Computed values

| formula | symmetry | system | method | result |
|---|---|---|---|---|
| GeAsSe | - | isolated sheet, +1% in-plane biaxial strain | PBEsol | ΔE vs. the undeformed cell 1.211 meV atom⁻¹; average in-plane stress (tensile positive) 0.544 N/m |
| Chevrel-phase Mo6AgS8 | - | +1.5% [1-100] uniaxial strain, lateral dimensions fixed | PBE | ΔE vs. the undeformed cell 1.209 meV atom⁻¹; uniaxial stress (tension positive) 1.449 GPa |
| LiAlPI | P63mc | +2% biaxial strain in the (0001) plane | PET-MAD-S 1.6 (machine-learned potential) | ΔE vs. the undeformed cell 3.864 meV atom⁻¹; average in-plane normal stress (+ tensile, − compressive) 1.102 GPa |
| Se3Cl2 | P21/c | ε_[100] = -2.4%, uniaxial | LDA | ΔE vs. the undeformed cell 1.570 meV atom⁻¹; uniaxial stress (tension positive) -0.831 GPa |